We ran r2SCAN on an In atom (bonded to 6 O; 3.84 Å from the defect) at an O vacancy with one H 3.0 Å away (charge -1; as H on metal; the missing O was bonded to 1 In and 2 Zn; the metals nearest to the vacant site are In at 1.5 Å, Zn at 1.7 Å, Zn at 2.6 Å, Ga at 3.1 Å and Zn at 3.1 Å) in amorphous In-Ga-Zn oxide (In:Ga:Zn = 1:1:4) (remark: not checked against measurements; a learned potential made the glass; metals trap two of the electrons, and in HSE06 such forms are almost never as stable as charge +1; without the cell's charged background, about 0.2 eV higher per unit of positive charge; with the core hole its sign may differ) and found that its In 1s XPS binding energy shift (initial-state approximation) referenced to the mean of all In sites in the defect-free film is -0.35 eV and its initial-state indium 1s core-electron binding energy minus that of the same atom without the defect is -0.06 eV.
We ran optB88-vdW//rev-vdW-DF2 on the reaction Ru(dmpd)* → Ru* + dmpd* on Ru(10-15) precovered with 13.3 O per nm² (1.35 nm² cell, dmpd: 2,4-dimethylpentadienyl) (remark: this method puts whole depositions too far uphill; the layer rearranges into a higher form than its reference, and a lower one may exist; the search may have missed a lower arrangement of the layer) and found that its ΔE of reaction with adsorbates at infinite separation is 0.98 eV.
We ran HSE06 on r²SCAN+rVV10 geometries on polar Pca2₁ ZrO2 with cation-site fractions of 9.38% Y and 9.38% V (fully relaxed Zr26Y3V3O64 supercell, one special quasi-random structure) (remark: not checked against measurements; the polar phase is strongly distorted) and found that its calculated bandgap energy (counting any defect levels) is 3.5 eV.
We ran harmonic transition-state theory on RPBE//rev-vdW-DF2 on AlH(CH3)2* → AlH(CH3)* + CH3* over IrAl(110) terminated by Al and Ir, CH2CHCH2 precoverage 2.9 nm⁻² (1.02 nm² surface supercell) (remark: the barrier may be far too high, as the path may not begin at the reactant's lowest pose) and found that its decadic logarithm of the forward rate coefficient in s⁻¹ at 200 °C is -1.1, its decadic logarithm of the forward rate coefficient in s⁻¹ at 300 °C is 1.3, its decadic logarithm of the forward rate coefficient in s⁻¹ at 400 °C is 3.0 and its log10 of the reactive sticking probability at 300 °C, assuming no blocking by the layer is -2.8.
We ran HISS on an As dangling bond (backed by one As, one Ga and one In) with added OH near the interface of Al2O3 on As-terminated In0.5Ga0.5As(001) (1.3 Å from interface 2 on the In0.5Ga0.5As side, bottom As-terminated In0.5Ga0.5As(001) surface in contact with Al2O3) (remark: one site in one model; one charge is only metastable; a lower structure may be missing; the passivant doesn't stay bonded at the defect; the defect moves or rebonds away from this site; its depth differs with its charge; the same calculation in HSE06 missed its lab check) and found that its thermodynamic charge-state transition energy (-1/-2) from the valence band top of In0.5Ga0.5As is -0.23 eV.
We ran HSE06 on r²SCAN geometries on an O atom (bonded to 2 In and 1 Ga; 2.33 Å from the defect) at an O vacancy (charge +2; the missing O was bonded to 2 In and 1 Ga; nearest metals Ga at 2.1 Å, In at 2.2 Å, In at 2.4 Å, Ga at 2.9 Å and Ga at 3.4 Å) in amorphous In-Ga-O with In:Ga = 1:2 (remark: such values missed their lab check; a learned potential made the glass) and found that its ¹⁷O quadrupole coupling C_Q (eQV_zz/h) is 6.77 MHz.
We ran r²SCAN+rVV10 on germanium (100)-(2×1) with a single hydrogen on each dimer atom, after adsorbing 3.1 HCl per square nanometre (surface unit cell of 1.28 nm²) (remark: a rebuilt layer, which a real surface needn't reach) and found that its mean QTAIM (Bader) atomic charge in the starting surface, surface Ge subsequently bonded to 1 added H is 0.15 e, its average Bader charge on surface Ge atoms with 1 added H, after surface modification is 0.48 e, its mean Ge–Ge back-bond length before modification, for back bonds that stay intact, surface Ge bonded to 1 of the added H is 2.453 Å and its mean d(Ge–Ge) of intact back bonds, post-modification, surface Ge with 1 added H is 2.430 Å.
When the Hf–H complex (Hf_Y–H_i) in cubic yttrium sesquioxide (charge +1, spin 1/2, on the Y site with 6 O at a mean 2.28 Å, about C1 symmetry, nucleus: O with 4 Y at 2.26 to 2.33 Å and 1 H at 2.42 Å, 2.42 Å from the atom with the most spin) is calculated with r²SCAN on HSE06 geometries (remark: this charge is never the stable one; in a test radical the isotropic part was over 25% off the all-electron value), the isotropic ¹⁷O hyperfine constant A_iso is -24.3 MHz and the ¹⁷O anisotropic hfi parameter (A∥ − a)/2 is -14.7 MHz.
We ran rev-vdW-DF2 on atomic Br adsorbed on Si-terminated Mo3Si(110) precovered with 14.8 Si per nm² (1.35 nm² surface supercell) (remark: the surface itself rearranges; the layer has a lower arrangement that the search missed) and found that its nearest-neighbour Br_ads–Si_surf distance is 2.25 Å.
When an O atom (bonded to 2 In, 1 Ga and 1 Zn; to 2 In and 2 Ga without the defect; 2.30 Å from the defect) at an O vacancy holding one H (charge +1; as H on metal; the missing O was bonded to 1 In and 2 Zn; nearest metals Zn at 1.9 Å, In at 1.9 Å, Zn at 1.9 Å, Ga at 3.5 Å and Ga at 3.7 Å) in amorphous In-Ga-Zn oxide (In:Ga:Zn = 1:2:1) is calculated with r2SCAN (remark: such values missed their lab check; a learned potential made the glass; includes a lasting rearrangement of the glass), the ¹⁷O quadrupole coupling C_Q (eQV_zz/h) is 4.24 MHz and the EFG asymmetry parameter η is 0.22.
We ran optB86b-vdW on r²SCAN geometries on Sn solute in orthorhombic rhodium monosilicide (Pnma) (element-rich limits at μ_i = μ_i(pure element) or where a vacancy formation energy reaches zero, other compounds neglected) (remark: the same calculation in r2SCAN missed its lab check) and found that its Q (V_Si mechanism, equilibrium, Rh-rich, from the most stable site) is 2.57 eV and its activation energy for Si-vacancy-mediated diffusion at equilibrium under Si-rich conditions, referenced to the most stable site is 4.13 eV.
We ran rev-vdW-DF2 on AlH3(N(CH3)3) adsorbed on Rh(111) precovered with 1.9 acac per nm² (1.57 nm² cell, acac: acetylacetonate) (remark: it may split as it lands) and found that its nearest-neighbour Al_ads–Rh_surf distance is 2.36 Å, its nearest-neighbour H_ads–Rh_surf distance is 1.62 Å, its r(Al–N) within the adsorbate is 1.99 Å, its r(C–N) within the adsorbate is 1.49 Å and its longest aluminum-hydrogen bond length in the adsorbate is 1.99 Å.
We ran rev-vdW-DF2 on the band of the Mo-Cl stretch of Cl bonded to Mo (3 modes per cell) at the reacting site after the step O-H* + MoCl5 → O-MoCl4* + HCl on hydroxylated α-Al2O3(0001) (15.3 bridging OH/nm²) (1.4 nm² supercell) (remark: such values missed their lab check in r2SCAN+rVV10; the product may have lower forms; less sure, as it couples to atoms that were held) and found that its harmonic freq. (intensity-weighted avg.) is 348 cm-1.
We ran DD-PBE0 on HSE06 geometries on N on O's site next to Zr on Hf's site in monoclinic HfO2 (P21/c) (charge 0, spin 1/2, on the O site with 3 Hf at a mean 2.08 Å, about C1 symmetry, nucleus: O with 3 Hf at 2.14 to 2.26 Å and 1 Zr at 2.25 Å, 2.97 Å from the atom with the most spin) (remark: this charge is never the stable one) and found that its isotropic ¹⁷O hyperfine constant A_iso is -4.71 MHz, its ¹⁷O anisotropic hfi parameter (A∥ − a)/2 is -2.48 MHz, its ¹⁷O NQCC is -0.59 MHz and its net spin within the atom's Voronoi cell is 0.015 electrons.
When the aqueous-phase deprotonation step [Ti(C2H4NO2)2(OH)2] → [TiO(C2H4NO2)2(OH)]⁻ + H⁺ (ligand, in any protonation state: glycinate) is calculated with ωB97M-V/SMD//B3LYP-D4 with 12 explicit outer waters plus a DLPNO-CCSD(T) correction found without them (remark: the same calculation in ωB97M-V/SMD missed its lab check; the method's mean absolute error on like measurements is 1.9 log units), the acid ionization constant (pK_a) at 25 °C is -0.6.
We ran binary-encounter-Bethe (BEB) theory on G0W0 levels//ωB97X-D3(BJ) on gaseous BH(tBu)2 (name: bis(tert-butyl)borane) (remark: this method missed its lab check) and found that its maximum total electron-impact ionization cross section is 26.3 Å².